DFT results

CoNi₃Si₈ (P4/mmm) was studied in WC, where its theoretical Eg equals 0.00 eV.
Within PBE0@PBE, ordered MgSn₀.₅Si₀.₅N₂ (C2) ((001) plane strained biaxially by +3.6%, remaining dimensions unchanged) is found to have a theoretical Eg of 3.54 eV.